Calculated properties

Crystal	Space group	System	Method	Remark	Result
Zn2CaSr2P4	C2/m	-	MACE-MPA-0 (machine-learned potential)	-	polycrystalline transverse sound velocity 2.915 km s⁻¹; ΘD (elastic) 342.8 K
Hf2Nb2CN3	P-3m1	-	optB86b-vdW	-	E_f -1.36 eV per atom
LaTaNbRu3	I4/mmm	-	HSE06	doubtful: the cell and its end members may not have kept one structure	mixing energy relative to LaNb2Ru3 and LaTa2Ru3 in the P4/mmm structure 0.228 meV per atom
Sb3O4I	P4/mmm	-	HSE06	-	calculated minimum direct energy gap 2.138 eV; hole conductivity effective mass (directional harmonic mean) 0.573 m₀
La2Co4Sb3As	Amm2	-	r2SCAN	-	mean interatomic distance between antimony and its 4 nearest neighbouring atoms 2.503 Å
GaIn2YN4	Pm	-	PBEsol	-	cell volume per atom 14.9 A^3/atom
Na2CaCd2Te4	C2/m	-	PBEsol+D3	-	electron effective mass m* 0.17 m₀
Al2RuTi	F-43m	(001) plane strained biaxially by +1.2%	HSE06	-	calculated band gap Eg 0.87 eV
Pd4Nb3Ta	I4/mmm	-	r2SCAN	-	E_f -0.30 eV per atom
YbCs2Cl4	I4/mmm	under 4.5 GPa	LDA	without LO-TO splitting	ω_max(Γ) 352 cm⁻¹
TiGa3N4	Pm-3m	-	r2SCAN	-	bulk modulus 230 GPa
Hf2TiSe3Te3	P3m1	-	r2SCAN	-	density of states within about 0.2 eV of the Fermi energy 0.215 states/eV per atom
Al3NiPtCuZr3	P-6	-	HSE06	-	calculated band gap Eg 0.00 eV
BiIn4Sb3	I4mm	-	rVV10	-	lowest q = 0 optical phonon frequency ν_opt (minus sign if imaginary) 28.48 cm⁻¹
WCs2O2S2	C2/c	-	mTASK	-	electron effective mass m* 2.86 m₀
Pt2Hf3SSe9	P3m1	uniaxially strained by -0.5% along [1-100]	rVV10	without LO-TO splitting	ω_max(Γ) 286 cm⁻¹